Relaxed structures from a DFT study of Be on Ga's site next to P on N's site in GaN (P63mc)

They can include metastable forms, forms that only their symmetry keeps from distorting, and reference structures, such as a clean host or a free molecule. Many lattices were held, and may come from another functional. Learned potentials proposed many of the starting structures, and made any amorphous part.

A supercell with the defect (1 Be, 35 Ga, 35 N and 1 P atoms, net moment 1 μB), relaxed in r2SCAN:
72
Lattice="-7.9599 2.7574 5.1846 7.9599 -2.7574 5.1846 4.7759 8.2721 5.1846" pbc="T T T"
N 0.001 1.835 1.953
Ga 1.596 0.916 2.561
Ga -1.598 0.953 2.611
N 6.332 -1.774 4.549
N 1.583 0.927 4.511
N -1.592 0.944 4.552
N 4.767 0.937 4.554
N -3.169 3.691 4.55
N 0.015 3.673 4.559
N 3.174 3.652 4.55
Ga 4.745 -0.886 5.195
Ga 0.012 1.834 5.203
Ga 3.161 1.816 5.195
Ga 6.406 1.775 5.191
Ga -3.18 1.855 5.193
Ga -1.576 4.588 5.201
Ga 1.601 4.607 5.193
Ga 4.811 4.394 5.273
Ga 3.034 7.475 5.275
N 6.413 7.376 7.038
N -3.172 1.846 7.139
N 3.174 1.83 7.149
N 6.382 1.82 7.144
N -4.763 4.603 7.142
N -1.579 4.584 7.15
N 1.591 4.603 7.143
N 7.96 4.592 7.139
N 4.76 -0.911 7.151
N 0.022 1.817 7.16
N 4.782 4.547 7.202
N -0.015 7.376 7.159
N 3.146 7.379 7.203
Ga 4.805 6.449 7.7
Ga 7.962 6.436 7.747
Ga -1.589 0.917 7.778
Ga 1.606 0.877 7.824
Ga 4.778 0.928 7.784
Ga 7.973 0.908 7.789
Ga -3.179 3.679 7.787
Ga 0.012 3.659 7.788
Ga 3.163 3.664 7.795
Ga 6.396 3.653 7.796
Ga 9.56 3.688 7.77
Ga -4.764 6.44 7.775
Ga -1.596 6.427 7.779
Ga 1.563 6.435 7.804
Ga -0.025 9.22 7.821
N 0.033 3.624 9.737
N 3.162 3.671 9.735
N 6.378 3.662 9.737
N 9.519 3.691 9.735
N -1.55 6.354 9.733
N 1.559 6.441 9.742
N 4.775 6.436 9.68
N 7.966 6.433 9.699
N 1.643 0.814 9.785
P -3.04 9.265 9.762
N -0.059 9.268 9.784
Ga 4.772 4.581 10.308
Ga 3.166 7.362 10.308
Ga 6.38 7.363 10.296
Ga 0.041 1.775 10.372
Ga 3.195 1.84 10.379
Ga 1.581 4.599 10.385
Ga 7.93 4.616 10.386
Ga -0.03 7.398 10.374
Be -1.238 10.308 10.523
N 6.409 7.374 12.22
N 1.598 4.599 12.34
N 4.78 4.565 12.256
N 3.163 7.368 12.258
Ga 4.801 6.444 12.719

A supercell with the defect (1 Be, 35 Ga, 35 N and 1 P atoms, net moment 1 μB), relaxed in HSE06:
72
Lattice="-7.9599 2.7574 5.1846 7.9599 -2.7574 5.1846 4.7759 8.2721 5.1846" pbc="T T T"
N 0 1.836 1.955
Ga 1.596 0.917 2.56
Ga -1.599 0.954 2.612
N 1.583 0.927 4.511
N 6.331 -1.773 4.55
N -1.593 0.945 4.553
N 4.767 0.937 4.554
N -3.169 3.691 4.551
N 0.016 3.674 4.56
N 3.177 3.654 4.552
Ga 4.744 -0.885 5.193
Ga 0.012 1.834 5.2
Ga 3.161 1.816 5.192
Ga 6.406 1.774 5.191
Ga -3.181 1.855 5.193
Ga -1.576 4.588 5.2
Ga 1.602 4.607 5.194
Ga 4.814 4.383 5.279
Ga 3.026 7.482 5.28
N 6.411 7.375 7.039
N -3.172 1.846 7.14
N 3.175 1.83 7.149
N 6.382 1.82 7.145
N -4.763 4.604 7.142
N 1.591 4.603 7.145
N 7.96 4.592 7.141
N 4.76 -0.911 7.151
N 0.021 1.817 7.16
N 4.782 4.546 7.203
N -1.579 4.584 7.15
N -0.015 7.375 7.159
N 3.145 7.379 7.204
Ga 4.802 6.448 7.699
Ga 7.962 6.436 7.746
Ga -1.589 0.918 7.778
Ga 1.605 0.877 7.821
Ga 4.778 0.927 7.784
Ga 7.974 0.908 7.789
Ga -3.179 3.679 7.785
Ga 0.012 3.659 7.787
Ga 3.163 3.662 7.796
Ga 6.396 3.652 7.797
Ga 9.56 3.687 7.77
Ga -4.764 6.44 7.774
Ga -1.596 6.427 7.779
Ga 1.562 6.435 7.804
Ga -0.027 9.22 7.82
N 0.033 3.624 9.738
N 3.162 3.67 9.735
N 6.378 3.662 9.738
N 9.522 3.692 9.736
N -1.55 6.353 9.734
N 1.56 6.441 9.743
N 4.775 6.436 9.682
N 7.966 6.433 9.699
N 1.639 0.814 9.785
P -3.045 9.263 9.757
N -0.061 9.267 9.784
Ga 4.771 4.579 10.307
Ga 3.164 7.364 10.307
Ga 6.381 7.364 10.293
Ga 0.039 1.775 10.374
Ga 3.195 1.838 10.378
Ga 1.582 4.599 10.384
Ga 7.93 4.615 10.383
Ga -0.03 7.397 10.376
Be -1.225 10.315 10.529
N 6.41 7.375 12.218
N 1.598 4.599 12.34
N 4.78 4.566 12.257
N 3.164 7.368 12.259
Ga 4.803 6.447 12.702

A supercell with the defect (1 Be, 35 Ga, 35 N and 1 P atoms, net moment 1 μB), relaxed in PBEsol:
72
Lattice="-7.9599 2.7574 5.1846 7.9599 -2.7574 5.1846 4.7759 8.2721 5.1846" pbc="T T T"
N 0 1.835 1.953
Ga 1.596 0.917 2.563
Ga -1.599 0.951 2.61
N 6.333 -1.775 4.549
N 1.582 0.928 4.512
N -3.17 3.691 4.55
N 3.173 3.653 4.549
N -1.592 0.944 4.551
N 4.767 0.937 4.553
N 0.014 3.673 4.559
Ga 4.745 -0.887 5.195
Ga 0.011 1.834 5.203
Ga 3.162 1.817 5.195
Ga 6.405 1.775 5.191
Ga -3.18 1.855 5.194
Ga -1.576 4.589 5.201
Ga 1.601 4.606 5.194
Ga 4.809 4.4 5.269
Ga 3.038 7.469 5.272
N 6.414 7.377 7.044
N -3.172 1.845 7.139
N 3.174 1.83 7.148
N 6.381 1.82 7.144
N -4.764 4.604 7.142
N -1.58 4.584 7.149
N 1.59 4.602 7.143
N 7.959 4.592 7.139
N 4.759 -0.912 7.15
N 0.021 1.817 7.16
N 4.781 4.546 7.2
N -0.015 7.375 7.158
N 3.145 7.378 7.202
Ga 4.804 6.449 7.698
Ga 7.962 6.436 7.749
Ga -1.589 0.915 7.779
Ga 1.605 0.876 7.824
Ga 4.778 0.927 7.783
Ga 7.973 0.908 7.789
Ga -3.18 3.678 7.786
Ga 0.011 3.659 7.788
Ga 3.164 3.664 7.795
Ga 6.395 3.653 7.795
Ga 9.56 3.687 7.77
Ga -4.764 6.442 7.775
Ga -1.597 6.428 7.78
Ga 1.563 6.434 7.804
Ga -0.027 9.219 7.821
N 0.032 3.625 9.737
N 3.163 3.672 9.734
N 6.378 3.662 9.736
N 9.519 3.689 9.734
N -1.551 6.354 9.732
N 1.559 6.44 9.742
N 4.775 6.436 9.679
N 7.967 6.432 9.7
N 1.643 0.819 9.784
P -3.016 9.28 9.771
N -0.056 9.266 9.782
Ga 4.773 4.583 10.308
Ga 3.166 7.361 10.309
Ga 6.38 7.363 10.296
Ga 0.041 1.775 10.372
Ga 3.196 1.841 10.379
Ga 1.581 4.598 10.385
Ga 7.931 4.615 10.386
Ga -0.03 7.397 10.374
Be -1.244 10.305 10.523
N 6.408 7.373 12.22
N 1.597 4.598 12.339
N 4.779 4.565 12.256
N 3.162 7.367 12.259
Ga 4.799 6.444 12.727

A supercell with the defect (1 Be, 35 Ga, 35 N and 1 P atoms, net moment 1 μB), relaxed in RPBE:
72
Lattice="-7.9599 2.7574 5.1846 7.9599 -2.7574 5.1846 4.7759 8.2721 5.1846" pbc="T T T"
N -0.001 1.835 1.952
Ga 1.596 0.915 2.559
Ga -1.6 0.951 2.609
N 6.333 -1.775 4.548
N 1.582 0.928 4.509
N -3.17 3.692 4.55
N 3.174 3.656 4.549
N -1.595 0.944 4.552
N 4.766 0.937 4.555
N 0.015 3.672 4.561
Ga 4.744 -0.888 5.196
Ga 0.011 1.833 5.204
Ga 3.161 1.818 5.195
Ga 6.406 1.773 5.191
Ga -3.183 1.856 5.193
Ga -1.575 4.588 5.202
Ga 1.602 4.608 5.193
Ga 4.81 4.406 5.267
Ga 3.045 7.466 5.269
N 6.415 7.377 7.03
N -3.172 1.845 7.139
N 3.172 1.83 7.15
N 6.382 1.819 7.144
N -4.764 4.604 7.142
N 1.59 4.603 7.143
N 7.96 4.592 7.139
N 4.757 -0.913 7.152
N 0.022 1.815 7.162
N 4.781 4.547 7.201
N -1.579 4.584 7.151
N -0.015 7.377 7.159
N 3.146 7.377 7.202
Ga 4.807 6.45 7.691
Ga 7.961 6.436 7.746
Ga -1.588 0.914 7.78
Ga 1.605 0.873 7.828
Ga 4.777 0.928 7.783
Ga 7.973 0.907 7.79
Ga -3.18 3.678 7.787
Ga 0.011 3.658 7.788
Ga 3.162 3.665 7.795
Ga 6.396 3.653 7.795
Ga 9.56 3.687 7.771
Ga -4.764 6.443 7.776
Ga -1.597 6.429 7.78
Ga 1.563 6.435 7.804
Ga -0.03 9.22 7.825
N 0.034 3.62 9.738
N 3.16 3.672 9.735
N 6.379 3.661 9.737
N 9.522 3.69 9.733
N -1.55 6.353 9.732
N 1.557 6.442 9.744
N 4.775 6.436 9.674
N 7.966 6.432 9.697
N 1.644 0.805 9.788
P -3.004 9.286 9.775
N -0.069 9.273 9.787
Ga 4.773 4.584 10.307
Ga 3.167 7.36 10.307
Ga 6.378 7.362 10.293
Ga 0.043 1.77 10.371
Ga 3.195 1.84 10.379
Ga 1.579 4.6 10.386
Ga 7.933 4.616 10.387
Ga -0.033 7.402 10.374
Be -1.245 10.304 10.523
N 6.408 7.374 12.217
N 1.596 4.599 12.34
N 4.779 4.566 12.257
N 3.164 7.366 12.26
Ga 4.8 6.444 12.734
